According to r²SCAN, V4ZnSi3 in C2/m has a magnetization M of 0.00 μ_B/atom. At the r²SCAN level, NaMgScTe3 in R3m, rhombohedral shows a magnetization M of 0.00 μ_B/atom. According to r2SCAN+rVV10, MgAu2S2 in I41/a, tetragonal has a magnetization M of 0.00 μ_B/atom. At the r²SCAN level, Ta11Au2C9 in R3m, rhombohedral shows a magnetization M of 0.00 μ_B/atom.